Calculations on InMn₂B₂ (Cmmm, #65) (at the lattice parameters of Mn₂AlB₂) with DFT (PBEsol) yield a mean distance to the nearest neighbour of 1.956 Å and a mean distance from the In site to its 2 nearest neighbours of 2.299 Å.

Calculations on LiZnP (F-43m) (+2% biaxial strain in the (001) plane, other dimensions held) with DFT (PBE) yield a mean distance to the nearest neighbour of 2.518 Å, a shortest distance from Zn to its first shell of neighbours of 2.518 Å and a longest distance from Zn to its first shell of neighbours of 2.518 Å.

Calculations on PbGeBr₄ (C2/m, #12) (at the lattice parameters of PbGeCl₄) with DFT (PBE) yield a mean distance to the nearest neighbour of 2.888 Å and a mean distance from the Br site to its first shell of neighbours of 3.133 Å.

Calculations on wurtzite AlSb ((0001) biaxial strain, ε∥ = +2.25%, ε⊥ = 0) with DFT-LDA yield a mean distance to the nearest neighbour of 2.685 Å, a shortest distance from Sb to its first shell of neighbours of 2.685 Å and a longest distance from Sb to its first shell of neighbours of 2.696 Å.

Calculations on GaSc₂N₃ (P-3m1, #164) ((0001) biaxial strain, ε∥ = +1%, ε⊥ = 0) with DFT (PBEsol) yield a mean distance to the nearest neighbour of 2.198 Å, a shortest distance from N to its first shell of neighbours of 2.172 Å and a longest distance from N to its first shell of neighbours of 2.238 Å.

With rev-vdW-DF2, we obtain for WS₂ (P6₃/mmc, #194) (at the lattice parameters of WSe₂) a mean distance to the nearest neighbour of 2.449 Å and a mean distance from the S site to its 3 nearest neighbours of 2.449 Å.

With DFT (PBE), we obtain for cubic VSrO₃ (Pm-3m, #221) ((110) biaxial strain, ε∥ = -1.5%, ε⊥ = 0) a mean distance to the nearest neighbour of 2.071 Å, a shortest distance from O to its first shell of neighbours of 1.907 Å and a longest distance from O to its first shell of neighbours of 1.922 Å.

Calculations on Au₂InSb (P-6m2, #187) (at the lattice parameters of InCu₂Sb) with DFT (PBE) yield a mean distance to the nearest neighbour of 2.638 Å and a mean distance from the Au site to its 8 nearest neighbours of 2.689 Å.

Calculations on Mn2Sb2Te5 (P-3m1) (+4.5% shear strain between [1-100] and [0001]) with rev-vdW-DF2 yield a mean distance to the nearest neighbour of 2.883 Å, a shortest distance from Mn to its first shell of neighbours of 2.817 Å and a longest distance from Mn to its first shell of neighbours of 2.932 Å.

Calculations on CrZr₅N₆ (Pmmm, #47) (at the lattice parameters of Zr₅TiN₆) with DFT (PBEsol) yield a mean distance to the nearest neighbour of 2.219 Å and a mean distance from the Cr site to its 6 nearest neighbours of 2.196 Å.

Calculations on ordered CoNiGe₀.₅Si₁.₅ (Pm, #6) (+2% uniaxial deformation along [001], cell otherwise fixed) with DFT (PBEsol) yield a mean distance to the nearest neighbour of 2.283 Å, a shortest distance from Si to its first shell of neighbours of 2.248 Å and a longest distance from Si to its first shell of neighbours of 2.679 Å.

Calculations on BiInCu₃Ni₃ (Pm, #6) ((001) biaxial strain, ε∥ = +1%, ε⊥ = 0) with DFT (PBEsol) yield a mean distance to the nearest neighbour of 2.555 Å, a shortest distance from In to its first shell of neighbours of 2.638 Å and a longest distance from In to its first shell of neighbours of 2.858 Å.

Calculations on CdBe₃S₂Se₂ (R3m, #160) (at the lattice parameters of Be₃ZnS₂Se₂) with DFT (PBEsol) yield a mean distance to the nearest neighbour of 2.135 Å and a mean distance from the Cd site to its 4 nearest neighbours of 2.503 Å.

Calculations on SrPBr (I4mm) (on the lattice of SrPCl) with DFT (PBEsol) yield a mean distance to the nearest neighbour of 2.615 Å and a mean distance from the Br site to its first shell of neighbours of 2.403 Å.

Calculations on a 2D sheet of BiSnSbS₄ with DFT (PBE) yield a mean distance to the nearest neighbour of 2.792 Å, a height between the outermost atoms of 9.991 Å, a lattice constant a of 4.023 Å and a mean distance from the S site to its first shell of neighbours of 2.862 Å.

With DFT (PBE), we obtain for Pt₂Fe₉Ge (Cmmm, #65) (-1.5% uniaxial deformation along [100], cell otherwise fixed) a mean distance to the nearest neighbour of 2.554 Å, a shortest distance from Pt to its first shell of neighbours of 2.569 Å and a longest distance from Pt to its first shell of neighbours of 2.657 Å.